DFT results

## magnesium yttrium selenide (MgY2Se3), (001) film, ca. 9 Å thick, in the ordered crystal's own setting
DFT-HSE06 results
computed band gap: 0.0 eV

## intermetallic TiTa2Mn3 in P4/mmm, #123
DFT-PBEsol results
net magnetic moment: 0.1 μB/atom